First-principles data

Be2Cd3SSe4 (I-4m2) (+3% biaxial strain in the (001) plane, other dimensions held) was studied in mBJ, where its electron effective mass equals 0.22 m_e.
C4H10F4GeS2 (P2_1/c, no. 14) was studied in HSE06+D3, where its electron effective mass equals 3.16 m_e.
Within rVV10, CAsF5N2OSe2 (P21/c) (on the lattice of CAsF5N2OS2) is found to have an electron effective mass of 3.04 m_e.
Within DFT-HSE06, Pb4MgS2Se3 (R-3m, no. 166) is found to have an electron effective mass of 0.25 m_e.
C14H8Te2 (P2_1/c, no. 14) was studied in rVV10, where its electron effective mass equals 1.75 m_e.
Within rVV10, C2H6N10O2 (P-1, no. 2) (under biaxial strain of +2% in the (001) plane, other dimensions fixed) (remark: doubtful) is found to have an electron effective mass of 5.28 m_e.
CsKSe (P4/nmm, no. 129) (at the lattice parameters of CsTlSe) was studied in rMS-RPBEl, where its electron effective mass equals 0.32 m_e.
C2H6Cl5SeTa (Cmc2_1, no. 36) (-1% (001) biaxial strain) was studied in r2SCAN+D3(BJ) (remark: doubtful), where its electron effective mass equals 4.69 m_e.
TiMnO4 (P21/c) was studied in DFT-PBEsol, where its electron effective mass equals 0.60 m_e.
Within HISS, KMnCl3 (Pm-3m, no. 221) (-1% (111) biaxial strain) is found to have an electron effective mass of 0.35 m_e.
CS2 (Pbcn) was studied in DFT (LDA) (remark: doubtful), where its electron effective mass equals 1.68 m_e.
ZrHgS2 (R-3m, no. 166) was studied in DFT-r2SCAN, where its electron effective mass equals 0.38 m_e.
Within HSE06+D3(BJ), C8H5ClN4 (P-1, no. 2) (under 3 GPa pressure) (remark: doubtful: the cell isn't fully relaxed) is found to have an electron effective mass of 1.29 m_e.
Within DFT-PBEsol, SrAg2Te2 (P-3m1, no. 164) is found to have an electron effective mass of 0.09 m_e.
Ca2SnO4 (Pnma, no. 62) was studied in DFT-r2SCAN, where its electron effective mass equals 0.44 m_e.
Within DFT-HSE06, ZnSe (P4_2/mnm, no. 136) (+1.5% (100) biaxial strain) is found to have an electron effective mass of 0.14 m_e. In the lab, unstrained ZnSe (F-43m) shows an electron mass of 0.145 m_e (single crystal, polaron mass, cyclotron resonance).
Within DFT-HSE06, CaIn2Te4 (I422, no. 97) is found to have an electron effective mass of 0.23 m_e.
Within DFT (LDA), C16H6F4N2O2 (P21/c) is found to have an electron effective mass of 3.86 m_e.
coesite (SiO2) (+1% (100) biaxial strain) was studied in mBJ, where its electron effective mass equals 0.53 m_e. In the lab, SiO2 (amorphous) shows an electron mass of 0.5 m_e (film, tunnelling effective mass, thermally grown thin oxide, Fowler-Nordheim tunnelling).
Cs2NaNF6 (Fm-3m) (at 3 GPa) was studied in SCAN+rVV10, where its electron effective mass equals 1.51 m_e.
Within mBJ, Y2ScTiO6 (R-3, no. 148) is found to have an electron effective mass of 1.95 m_e.
RbK4CuSb2 (R-3m) was studied in PBEsol+D3, where its electron effective mass equals 0.19 m_e.
9R-ZnS (R3m) was studied in TASK, where its electron effective mass equals 0.24 m_e. In the lab, ZnS (phase not stated) shows an electron mass of 0.28 m_e (300 K).
Within optB88-vdW, GaBr2I (C2/m) (at 4 GPa) (remark: doubtful) is found to have an electron effective mass of 0.47 m_e.
Ag6SbPSe6 (R3) was studied in DFT-PBEsol, where its electron effective mass equals 0.34 m_e.
Within vdW-DF, ZnAl4As4Te (R3m, no. 160) (remark: doubtful) is found to have an electron effective mass of 0.37 m_e.
A sheet of ScAlCl6 (+1.5% biaxial strain in its plane) was studied in DFT-r2SCAN, where its electron effective mass equals 2.05 m_e.
C6H2Cl2O4 (P2_1/c, no. 14) (under 6 GPa pressure) was studied in TASK, where its electron effective mass equals 2.53 m_e.
Within r2SCAN-L, H2MgF4 (C2/m) is found to have an electron effective mass of 0.54 m_e.
Within rVV10, C7H4I2O (P2_1, no. 4) is found to have an electron effective mass of 3.68 m_e.
Within WC, Ge2TeS3 (C2, no. 5) (+0.5% [010] uniaxial strain) is found to have an electron effective mass of 0.86 m_e.
ScOI (Pmmn, no. 59) was studied in rev-vdW-DF2, where its electron effective mass equals 1.34 m_e.